{"formula": "KAuTe2", "sg": "P4/mbm", "xc": "r2SCAN+rVV10 shifted to the HSE06 gap", "computed offset of the absorption onset above the band gap [eV]": 0.45, "direct absorption edge (α = 10 μm⁻¹) [eV]": 1.83, "η_max of an ideal 0.5 μm thick solar cell (direct transitions only) [%]": 20.7}
{"formula": "Pt3AuB", "sg": "C2/m", "xc": "r2SCAN", "remark": "metallic, and in good metals electrons carry most of the heat", "bulk-to-shear modulus ratio": 4.77, "P-wave velocity V_P [km/s]": 3.92, "shear sound velocity [km/s]": 1.59, "mean sound speed [km/s]": 1.80, "Debye characteristic temperature [K]": 219, "κ_ph,min [W/m-K]": 0.66}
{"formula": "W6AlSi", "sg": "Pm-3", "xc": "r2SCAN", "total DOS at the Fermi energy calculated with SOC [per eV per atom]": 0.45, "cohesive energy including spin-orbit coupling [eV per atom]": 6.79}
{"formula": "Sr2CaBiO6", "sg": "C2/m", "xc": "r2SCAN", "average Bader charge of Sr [e]": 1.63, "average Bader charge of Ca [e]": 1.58, "average Bader charge of Bi [e]": 2.61, "average Bader charge of O [e]": -1.24}
{"formula": "HfZn2Al", "sg": "P4/mmm", "xc": "r2SCAN", "bulk modulus B [GPa]": 115}
{"formula": "Sc3Ni2Rh", "sg": "P4/mmm", "xc": "r2SCAN", "bulk modulus B [GPa]": 127}
{"formula": "SrAgZnGe2", "sg": "I-4m2", "xc": "r2SCAN", "CIELAB lightness L*": 73, "a* (CIELAB colour)": 2, "CIE b*": -4, "chroma C*": 5}
{"formula": "Th4GeAsTe2", "sg": "P2/m", "xc": "r2SCAN+rVV10", "free-carrier plasma frequency [eV]": 3.54, "root-mean-square Fermi velocity [×10⁵ m/s]": 4.46, "product of resistivity and mean free path [×10⁻¹⁶ Ω m²]": 18.8, "lowest plasma frequency ω_p [eV]": 2.92, "maximum plasma frequency [eV]": 3.86, "ρ × λ (best axis) [×10⁻¹⁶ Ω m²]": 17.0}
{"formula": "TiAs2 (titanium diarsenide)", "sg": "Pnma", "xc": "r2SCAN", "ε_2^inter(3 eV)": 29, "ε_2^inter(5 eV)": 12}
{"formula": "YFeCuGe2", "sg": "I-4m2", "xc": "r2SCAN", "Cu quadrupolar coupling constant C_Q (absolute value) [MHz]": 3.64, "highest zero-field quadrupole resonance frequency of the Cu nuclei [MHz]": 1.87, "zz component of the Ge electric-field-gradient tensor in its principal axis system [×10²¹ V/m²]": 7.61, "germanium electric field gradient (EFG) asymmetry parameter": 0.71, "Ge quadrupolar coupling constant C_Q (absolute value) [MHz]": 36.1, "highest zero-field quadrupole resonance frequency of the Ge nuclei [MHz]": 5.76}
{"formula": "SrCaH4", "sg": "Pnma", "xc": "r2SCAN", "Bader volume averaged over Sr sites [Å3]": 18.3, "Bader volume averaged over Ca sites [Å3]": 13.9, "Bader volume averaged over H sites [Å3]": 11.9}
{"formula": "La4GeP2", "sg": "Cmcm", "xc": "r2SCAN+rVV10", "shear modulus [GPa]": 28.5, "elastic modulus (E) [GPa]": 73.7, "Poisson ratio": 0.29, "crystallographic density D_x [g/cm³]": 5.47, "incompressibility K [GPa]": 59.5, "universal anisotropy index (5G_V/G_R + K_V/K_R − 6)": 0.61}
{"formula": "Pd6CuAl2", "sg": "Fmmm", "xc": "r2SCAN", "shear modulus [GPa]": 59.9, "elastic modulus (E) [GPa]": 161, "Poisson ratio": 0.34, "crystallographic density D_x [g/cm³]": 9.89, "incompressibility K [GPa]": 172, "universal anisotropy index (5G_V/G_R + K_V/K_R − 6)": 0.95}
{"formula": "CsTlZnF6", "sg": "Imma", "xc": "r2SCAN", "Bader volume averaged over Cs sites [Å3]": 39.2, "Bader volume averaged over Tl sites [Å3]": 15.3, "Bader volume averaged over Zn sites [Å3]": 8.4, "Bader volume averaged over F sites [Å3]": 15.9}
{"formula": "LiBaInBr4", "sg": "P21/m", "xc": "r2SCAN+rVV10", "volume [Å3/atom]": 31}
{"formula": "Fe5NiPt2", "sg": "Pbam", "xc": "r2SCAN", "Fe 3d PDOS at E_F (states/eV/Fe atom)": 0.78, "Ni 3d PDOS at E_F (states/eV/Ni atom)": 0.69, "Pt 5d PDOS at E_F (states/eV/Pt atom)": 0.23}